We ran r²SCAN on tetragonal ScRh4Ge6 (#121) and found that its volume-normalized absorption cross section of a small nanosphere in water (400–700 nm) is 9.9 μm²/μm³ and its volume-normalized absorption cross section of a small nanosphere in water (700–1350 nm) is 5.0 μm²/μm³.